{"formula": "monoclinic Cu₃Ni₂Pt", "sg": "No. 8", "xc": "GGA-PBEsol", "wavenumber of the lowest-lying optical phonon at the Brillouin zone centre (negative if imaginary) [cm^-1]": 105.6}
{"formula": "rhombohedral Sn₄ZnCo₂", "sg": "No. 166", "xc": "MACE-MPA-0 (machine-learned potential)", "wavenumber of the lowest-lying optical phonon at the Brillouin zone centre (negative if imaginary) [cm^-1]": 65.46}
{"formula": "orthorhombic Ba₂HgSbBi", "sg": "No. 36", "xc": "GGA-PBEsol", "wavenumber of the lowest-lying optical phonon at the Brillouin zone centre (negative if imaginary) [cm^-1]": 31.48}
{"formula": "Pd5NiGeSi2", "sg": "Amm2", "xc": "MACE-MPA-0 (machine-learned potential)", "wavenumber of the lowest-lying optical phonon at the Brillouin zone centre (negative if imaginary) [cm^-1]": 56.30}
{"formula": "tetragonal Cu₂Pd₅Hf", "sg": "No. 139", "xc": "PET-OMat-S (machine-learned potential)", "wavenumber of the lowest-lying optical phonon at the Brillouin zone centre (negative if imaginary) [cm^-1]": 102.3}
{"formula": "Ni8Sn2Sb", "sg": "Immm", "xc": "PET-OMat-S (machine-learned potential)", "wavenumber of the lowest-lying optical phonon at the Brillouin zone centre (negative if imaginary) [cm^-1]": 97.45}
{"formula": "BaYPt2P2", "sg": "P-3m1", "xc": "GGA-PBEsol", "wavenumber of the lowest-lying optical phonon at the Brillouin zone centre (negative if imaginary) [cm^-1]": 67.93}
{"formula": "SrPd2P4", "sg": "I4/mmm", "xc": "PET-OMAD-S (machine-learned potential)", "wavenumber of the lowest-lying optical phonon at the Brillouin zone centre (negative if imaginary) [cm^-1]": 93.85}
{"formula": "tetragonal BiZrSc", "sg": "No. 129", "xc": "GGA-PBEsol", "wavenumber of the lowest-lying optical phonon at the Brillouin zone centre (negative if imaginary) [cm^-1]": 63.64}
{"formula": "rhombohedral Bi₂SrLi₄", "sg": "No. 166", "xc": "PET-MAD-S 1.6 (machine-learned potential)", "wavenumber of the lowest-lying optical phonon at the Brillouin zone centre (negative if imaginary) [cm^-1]": 44.99}
{"formula": "trigonal Al₆CuNiPt₂", "sg": "No. 156", "xc": "MACE-MPA-0 (machine-learned potential)", "wavenumber of the lowest-lying optical phonon at the Brillouin zone centre (negative if imaginary) [cm^-1]": 69.14}
{"formula": "tetragonal ZnIr₄Fe", "sg": "No. 123", "xc": "MACE-MPA-0 (machine-learned potential)", "remark": "not the ground state", "wavenumber of the lowest-lying optical phonon at the Brillouin zone centre (negative if imaginary) [cm^-1]": 51.24}